First-principles data

compound & space group & system & method & remark & surface energy γ [J/m²] \\
\hline
CsAu$_2$F$_7$ & C2/c, #15 & (001) slab, d$_{slab}$ = 9.4 Å & r2SCAN+D3(BJ)-ATM & - & 0.17 \\
MnAgAl$_2$ & P4/mmm, #123 & (110) slab, d$_{slab}$ = 9.8 Å & DFT (LDA) & doubtful: it includes the strain energy of another functional's geometry & 1.89 \\
LaCoC$_2$ & Cc, #9 & (010) slab, d$_{slab}$ = 5.4 Å & DFT-PBEsol & - & 1.39 \\
Mg$_6$MnGa$_2$ & P$\bar{6}$2m, #189 & (10$\bar{1}$0) slab, d$_{slab}$ = 6.9 Å & DFT-r2SCAN & not the ground state & 0.77 \\